Calculated properties

Formula	Method	Remark	Bond dissociation energy at 0 K [eV]
gas-phase dissociation RuCpEt(CO)2 → RuCpEt(CO) + CO	r2SCAN-D4//ωB97X-D3(BJ)	not checked against measurements	1.79